formula  symmetry  system  method  remark  specific surface energy [J m-2]
Ag<sub>2</sub>CuMg(100) surface  I4/mmm, No. 139  10.0 Å thin film  LDA  doubtful: it includes the strain energy of another functional's geometry  1.30
In<sub>5</sub>Nb<sub>2</sub>(100) surface  P4/mbm, No. 127  5.0 Å thin film  PBEsol  -  1.26
TaTi<sub>3</sub>(100) surface  Imm2, No. 44  8.4 Å thin film  EAM (force field)  -  1.67
CdSiN2  Pna21  (010) surface, 6.7 Å film  HISS  doubtful: it includes the strain energy of another functional's geometry  1.93
CaSb(10-10) surface  P6<sub>3</sub>/mmc, No. 194  4.1 Å thin film  revTPSS  doubtful: it includes the strain energy of another functional's geometry  0.57
Cu<sub>2</sub>NiPd(11-20) surface  R-3m, No. 166  6.5 Å thin film  PBEsol  -  2.02
CMo<sub>2</sub>Pt(10-10) surface  P-3m1, No. 164  5.0 Å thin film  PET-OMAD-S (machine-learned potential)  -  2.24
HfNiP(010) surface  Pnma, No. 62  7.3 Å thin film  HSE06  doubtful: it includes the strain energy of another functional's geometry  2.25